First-principles data

- tetragonal Al3ZnFeMn3 in P4mm: DFT (r2SCAN) rigidity modulus 78 GPa, E 188 GPa
- monoclinic Mo6AgTe6 in C2/m: r2SCAN+rVV10 rigidity modulus 18 GPa, E 46 GPa
- tetragonal Sc12BaS14 in P4/mmm: DFT (r2SCAN) rigidity modulus 53 GPa, E 132 GPa
- AlHf4Ta2N8 in I4/mmm: DFT (r2SCAN) rigidity modulus 188 GPa, E 461 GPa
- tetragonal TiSiSe in P4/nmm: r2SCAN+rVV10 rigidity modulus 67 GPa, E 163 GPa
- rhombohedral Sc4Hf3Zr2C6N2HF in R3m: DFT (r2SCAN) rigidity modulus 137 GPa, E 328 GPa
- Rb2ZnO2 in Ibam: r2SCAN+rVV10 rigidity modulus 13 GPa, E 36 GPa
- tetragonal Al2NiFe in P4/mmm: DFT (r2SCAN) rigidity modulus 102 GPa, E 245 GPa
- tetragonal MnKSe2 in I-4m2: DFT (r2SCAN) rigidity modulus 14 GPa, E 36 GPa
- GaTi15O32 in Cm: r2SCAN+U rigidity modulus 61 GPa, E 164 GPa
- tetragonal Mg3BN3 in P4/mmm: DFT (r2SCAN) rigidity modulus 60 GPa, E 154 GPa
- monoclinic Mg5In4Ga2O24P4 in C2/m: r2SCAN+rVV10 rigidity modulus 81 GPa, E 206 GPa